Calculated properties

Crystal; System; Method; Shortest adsorbate-to-substrate Si–Co bond distance [Å]; Shortest silicon-silicon bond from adsorbate to surface [Å]; Shortest adsorbate-to-substrate H–Co bond distance [Å]; Longest silicon-hydrogen bond length in the adsorbate [Å]
SiH3 on the Si-terminated (111) surface of CoSi2 precovered with 5.4 Co/nm²; 1.12 nm² cell; rev-vdW-DF2; 2.29; 2.75; 1.69; 1.64